DFT results

[DFT-r2SCAN] SmMn3Sb3 [Cmcm]: cell volume per atom = 27.5 Å3/atom
[DFT-HSE06] ZrSnO4 [Cmmm]: calculated minimum direct band gap = 3.89 eV
[DFT-PBE] LuAcCd2 [Fm-3m]: cell volume per atom = 29.8 Å3/atom
[time-dependent LDA] K2WCl6 (potassium hexachlorotungstate(IV)) [I4/mmm]: TDDFT principal electron energy-loss peak position = 23.2 eV
[r2SCAN+U] CuCrO2 [R-3m]: electron effective mass for density of states calculations = 3.10 mₑ, smallest splitting between the lowest and next conduction bands near the conduction band minimum = 0.00 eV, minimum directional electron effective mass = 0.98 mₑ, electron effective mass in the heaviest direction = 1.22 mₑ, splitting between the lowest and next conduction bands at the conduction band minimum = 0.36 eV, hole DOS mass = 9.17 mₑ
[DFT-r2SCAN] BiCdO3 [R3]: high-frequency dielectric constant ε∞ (r2SCAN) = 7.53
[r2SCAN+rVV10] TlNbOF4 [Pmna]: calculated density = 5.90 g/cm^3, formation energy with respect to competing phases = -7 meV per atom, E_coh per atom = 5.19 eV atom⁻¹
[DFT (LDA)] Sc2Ru6C [Fm-3m]: heat of formation = -0.19 eV atom⁻¹
[r2SCAN+rVV10] Ca2Cu [Pnma]: cell volume per atom = 30.1 Å3/atom
[r2SCAN+rVV10] Na2TiBr6 [P-31m]: heat of formation = -1.48 eV atom⁻¹
[r2SCAN, averaged at 300 K] ordered Mg0.5Cd0.5O [R-3m]: mean hole effective mass mh* = 1.343 mₑ
[DFT-r2SCAN] Nd3CuSnS7 [P63]: hydrostatic piezoelectric strain constant = 24.9 pC/N, minimum principal strain per unit electric field along the polar axis = -31.6 pC/N, largest shear piezoelectric strain constant = 93.0 pC/N, k²_max (thickness-shear mode) = 26.4 %